We ran band alignment (HSE06, as a correction to r²SCAN+rVV10) on the (01$\bar{1}$2) face of rhombohedral NiVF$_6$ (R$\bar{3}$) (remark: about 0.6 eV more on a face of like energy) and found that its barrier for holes from CdTe by HSE06 at the most stable face is 3.43 eV.
We ran band alignment (HSE06, as a correction to r²SCAN+rVV10) on the (111) surface of In4SeS5 (Pmmn) (remark: about 0.6 eV more on a face of like energy; a learned potential puts a cut that couldn't be used 0.05 J/m² lower; the crystal distorts in a learned potential) and found that its barrier for holes from CdTe by HSE06 at the most stable face is 0.89 eV.